Formula; Symmetry; Functional; Reflectance (450 nm) [%]; Reflectance (550 nm) [%]; Reflectance (633 nm) [%]; Reflectance (650 nm) [%]
Sc₄Ru₂CuIn; R3̄m, No. 166; r²SCAN; 44; 46; 41; 41
Sr₂IrO₄; I4₁/acd, No. 142; r²SCAN; 25; 23; 19; 18
CuHgCr₄S₈; F4̄3m, No. 216; r²SCAN; 35; 30; 33; 32
RuTa₃S₆; P6₃22, No. 182; r²SCAN; 34; 35; 35; 36
Ni₂CuGa₂; P4/mbm, No. 127; r²SCAN; 50; 49; 46; 46
YPd9Al2; P4/mmm; r²SCAN; 59; 57; 56; 56
MgMoRu₂; Fm3̄m, No. 225; r²SCAN; 67; 67; 64; 63
Dy3SnC; Pm-3m; r²SCAN; 37; 46; 49; 49